{"compound": "Ga2NAs", "space_group": "P3m1", "method": "GGA-PBE", "N(E) within ~0.4 eV of EF [states/eV per atom]": 0.136}
{"compound": "β-Sn", "space_group": "I41/amd", "method": "GGA-PBEsol", "N(E) within ~0.4 eV of EF [states/eV per atom]": 0.502}
{"compound": "WNbSi₄ (tungsten niobium silicide)", "space_group": "C2/m", "method": "GGA-PBE", "N(E) within ~0.4 eV of EF [states/eV per atom]": 0.269}
{"compound": "Ge7C", "space_group": "Cm", "system": "Al substituting for Ge (site 6 of 7), 7.14% Al", "method": "vdW-DF", "N(E) within ~0.4 eV of EF [states/eV per atom]": 0.178}
{"compound": "Ni3Al5", "space_group": "C2/m", "system": "neutral Ni vacancy (site 1 of 2), 32-atom cell", "method": "GGA-PBEsol", "N(E) within ~0.4 eV of EF [states/eV per atom]": 0.422}
{"compound": "TiMoS₂Se₂", "space_group": "P3m1", "system": "antimony-on-selenium substitution (Sb_Se) (next to 3 Ti), substituted fraction x = 1/8", "method": "LDA", "N(E) within ~0.4 eV of EF [states/eV per atom]": 0.345}
{"compound": "GeSi₂C₂Sn", "space_group": "P3m1", "system": "nitrogen-on-carbon substitution (N_C) (next to 4 Si), substituted fraction x = 1/8", "method": "GGA-PBEsol", "N(E) within ~0.4 eV of EF [states/eV per atom]": 0.126}
{"compound": "LaSi (lanthanum silicide)", "space_group": "Cmcm", "system": "zirconium-on-lanthanum substitution (Zr_La) (15-fold site), with 25% zirconium", "method": "GGA-PBE", "N(E) within ~0.4 eV of EF [states/eV per atom]": 0.703}
{"compound": "GdCo₃B₂ (gadolinium cobalt boride)", "space_group": "P6/mmm", "system": "carbon-on-boron substitution (C_B), with 25% carbon", "method": "PBE+U", "N(E) within ~0.4 eV of EF [states/eV per atom]": 0.532, "spin polarization around the Fermi energy [%]": 9.53, "largest atomic spin magnetic moment [μB]": 6.915}
{"compound": "half-Heusler MgPtSb", "system": "neutral platinum vacancy defect (Vac_Pt), supercell size: 24 atoms", "method": "vdW-DF", "N(E) within ~0.4 eV of EF [states/eV per atom]": 0.413}
{"compound": "Hf₂TiN₃ (hafnium titanium nitride)", "space_group": "Immm", "method": "r²SCAN", "N(E) within ~0.4 eV of EF [states/eV per atom]": 0.359}
{"compound": "Ge₃Si₃C₂", "space_group": "R3m", "method": "GFN1-xTB (tight binding)", "N(E) within ~0.4 eV of EF [states/eV per atom]": 0.087}
{"compound": "Al2InB3Sb6", "space_group": "Cm", "method": "WC", "N(E) within ~0.4 eV of EF [states/eV per atom]": 0.098}
{"compound": "CdGa2", "space_group": "P-3m1", "system": "Zn substituting for Ga, 1 in 18", "method": "GGA-PBEsol", "remark": "doubtful", "N(E) within ~0.4 eV of EF [states/eV per atom]": 0.345}
{"compound": "Ru2IrAg", "space_group": "Pmmm", "system": "Pd substituting for Ru, 12.5% Pd", "method": "GGA-PBE", "N(E) within ~0.4 eV of EF [states/eV per atom]": 1.138}
{"compound": "TiWSi₄ (titanium tungsten silicide)", "space_group": "F222", "method": "rev-vdW-DF2", "N(E) within ~0.4 eV of EF [states/eV per atom]": 0.329}
{"compound": "Ti2TaNbC4", "space_group": "R3m", "method": "r²SCAN", "N(E) within ~0.4 eV of EF [states/eV per atom]": 0.280}
{"compound": "SnGe4", "space_group": "C2/m", "system": "neutral Sn-on-Ge antisite (site 2 of 4), 30-atom cell", "method": "GGA-PBE", "N(E) within ~0.4 eV of EF [states/eV per atom]": 0.059}
{"compound": "Pb₃Ge₂Si", "space_group": "P3m1", "system": "neutral lead vacancy defect (Vac_Pb) (next to 4 Ge), supercell size: 24 atoms", "method": "GGA-PBEsol", "N(E) within ~0.4 eV of EF [states/eV per atom]": 0.311}
{"compound": "MnP-type NiGe", "method": "GGA-PBEsol", "N(E) within ~0.4 eV of EF [states/eV per atom]": 0.341}
{"compound": "Ta2AgAl5", "space_group": "P4/mmm", "method": "r²SCAN", "N(E) within ~0.4 eV of EF [states/eV per atom]": 0.498}
{"compound": "Nb₂CP MAX phase", "system": "neutral phosphorus vacancy defect (Vac_P), supercell size: 32 atoms", "method": "GGA-PBEsol", "N(E) within ~0.4 eV of EF [states/eV per atom]": 0.374}
{"compound": "Zr₂Nb₃C₂N₃", "space_group": "Cm", "method": "LDA", "N(E) within ~0.4 eV of EF [states/eV per atom]": 0.335}
{"compound": "Li-Mg-Pt-Sn compound LiMgPtSn", "space_group": "F-43m", "system": "titanium-on-magnesium substitution (Ti_Mg), substituted fraction x = 1/8", "method": "GGA-PBEsol", "N(E) within ~0.4 eV of EF [states/eV per atom]": 0.261}
{"compound": "SnGe₂Sb₂Te₆", "space_group": "Cm", "system": "copper-on-germanium substitution (Cu_Ge) (site 1 of 2), substituted fraction x = 1/6", "method": "r2SCAN+rVV10", "N(E) within ~0.4 eV of EF [states/eV per atom]": 0.159}
{"compound": "Ag₅Pb₂O₆ (silver lead oxide)", "space_group": "P-31m", "system": "tin-on-lead substitution (Sn_Pb), substituted fraction x = 1/4", "method": "GGA-PBE", "N(E) within ~0.4 eV of EF [states/eV per atom]": 0.126}
{"compound": "SnSi₃CGe₃", "space_group": "Pmm2", "method": "LAK", "N(E) within ~0.4 eV of EF [states/eV per atom]": 0.112}
{"compound": "C14 Be₂Cr", "method": "GGA-PBE", "remark": "doubtful", "N(E) within ~0.4 eV of EF [states/eV per atom]": 0.377}
{"compound": "Zr₃Ta₃Al₂C₄ (zirconium tantalum aluminum carbide)", "space_group": "P-3m1", "method": "LDA", "N(E) within ~0.4 eV of EF [states/eV per atom]": 0.319}
{"compound": "Fe₂ZnHgSb₄ (iron zinc mercury antimonide)", "space_group": "P-3m1", "system": "neutral zinc-on-antimony antisite (Zn_Sb) (site 3 of 4), supercell size: 48 atoms", "method": "BLYP", "N(E) within ~0.4 eV of EF [states/eV per atom]": 0.785, "spin polarization around the Fermi energy [%]": -55.72, "net spin magnetization integrated over the cell [μB]": 16.96, "largest atomic spin magnetic moment [μB]": 1.543}
{"compound": "Si₃CGe₂", "space_group": "P3m1", "system": "phosphorus-on-carbon substitution (P_C), (0001) biaxial strain ε∥ = +2.25% (ordered-cell indexing), 1 of 4 sublattice sites", "method": "PW91", "N(E) within ~0.4 eV of EF [states/eV per atom]": 0.139}
{"compound": "Th-Ga compound Th₂Ga", "space_group": "I4/mcm", "system": "neutral thorium vacancy defect (Vac_Th), supercell size: 24 atoms", "method": "r2SCAN+D3(BJ)-ATM+SOC", "N(E) within ~0.4 eV of EF [states/eV per atom]": 1.058}